Ti4MoCu3 [P4/mmm] was studied in MS1, where its net spin moment equals 0.29 μB per atom.
Within r2SCAN+SOC, CuSO<sub>4</sub> [I-4, No. 82] (same cell size and shape as AgSO<sub>4</sub>) (remark: doubtful: the cells may be in different spin or electronic states, so their differences needn't come from the stated change) is found to have a net spin moment of 0.17 μB per atom.
Rb<sub>2</sub>CuMnCl<sub>6</sub> [P-3m1, No. 164] was studied in DFT (PBEsol), where its net spin moment equals 0.40 μB per atom.
TiCr2AlC2 [P63/mmc] was studied in r2SCAN meta-GGA, where its net spin moment equals 0.45 μB per atom.